Calculations on the intermediate in the aqueous cleavage of the Sc-O bond of ScF2(H2O)-OSc(OH)2(H2O) (a cluster model of Sc2O3) by HF (3 further explicit waters, etchant at 1 mol/L, a path on which the metal first binds the new group; at this point: with the bond whole and a new group other than water on the metal) with ωB97M-V/SMD//B3LYP-D4 yield a Wiberg bond index of the Sc–O bond to the leaving group of 0.46, a q_IAO(central Sc) of 1.43 e and a leaving O atom charge (IAO) of -0.84 e.
Calculations on the first transition state in the aqueous cleavage of the Sc-O bond of Sc(OH)2(H2O)-OSc(OH)2(H2O) (a cluster model of Sc2O3) by H3PO4 (3 further explicit waters, etchant at 1 mol/L, a path on which the metal first binds the new group; at this point: Sc-O forms) with ωB97M-V/SMD//B3LYP-D4 yield a Wiberg bond index of the Sc–O bond to the leaving group of 0.50, a q_IAO(central Sc) of 1.43 e, a leaving O atom charge (IAO) of -0.83 e and a forming-bond Sc–O Wiberg index of 0.08.
Calculations on the first transition state in the aqueous cleavage of the Sc-O bond of Sc(OH)2(H2O)-OSc(OH)2(H2O) (a cluster model of Sc2O3) by H2O2 (keeping its O-O bond) (3 further explicit waters, etchant at 1 mol/L, a path on which the metal first binds the new group; at this point: Sc-O forms) with ωB97M-V/SMD//B3LYP-D4 yield a Wiberg bond index of the Sc–O bond to the leaving group of 0.46, a q_IAO(central Sc) of 1.40 e, a leaving O atom charge (IAO) of -0.85 e and a forming-bond Sc–O Wiberg index of 0.05.
Calculations on the first transition state in the aqueous cleavage of the Sc-O bond of Sc(OH)2(H2O)-OSc(OH)2(H2O) (a cluster model of Sc2O3) by HF with H3O⁺ (3 further explicit waters, etchant at 1 mol/L, its parts already together, a path on which the metal first binds the new group; at this point: Sc-F forms) with ωB97M-V/SMD//B3LYP-D4 yield a Wiberg bond index of the Sc–O bond to the leaving group of 0.51, a q_IAO(central Sc) of 1.45 e, a leaving O atom charge (IAO) of -0.83 e and a forming-bond Sc–F Wiberg index of 0.09.
Calculations on the transition state in the aqueous cleavage of the Sc-O bond of Sc(OH)2(H2O)-OSc(OH)2(H2O) (a cluster model of Sc2O3) by acid hydrolysis with H3O⁺ (3 further explicit waters, etchant at 1 mol/L, hydrolysis; at this point: Sc-O breaks) with ωB97M-V/SMD//B3LYP-D4 yield a Wiberg bond index of the Sc–O bond to the leaving group of 0.08, a q_IAO(central Sc) of 1.41 e and a leaving O atom charge (IAO) of -0.86 e.
Calculations on Int2 (Sc(OH)F(H2O)-OSc(OH)2(H2O) + HCl, Sc–O cleavage, Sc2O3 cluster model, aq.) (3 further explicit waters, etchant at 1 mol/L, its parts already together, a path on which the metal first binds the new group; at this point: with the bond whole and a new group other than water on the metal) with ωB97M-V/SMD//B3LYP-D4 yield a Wiberg bond index of the Sc–O bond to the leaving group of 0.19, a q_IAO(central Sc) of 1.30 e, a leaving O atom charge (IAO) of -0.69 e and a Sc-Cl WBO (newly formed bond) of 0.66.
Calculations on the third transition state in the aqueous cleavage of the Sc-O bond of Sc(OH)2(H2O)-OSc(OH)2(H2O) (a cluster model of Sc2O3) by HF2⁻ (3 further explicit waters, etchant at 1 mol/L, a path on which the metal first binds the new group; at this point: 2 H transfers) with ωB97M-V/SMD//B3LYP-D4 yield a Wiberg bond index of the Sc–O bond to the leaving group of 0.26, a q_IAO(central Sc) of 1.44 e and a leaving O atom charge (IAO) of -0.76 e.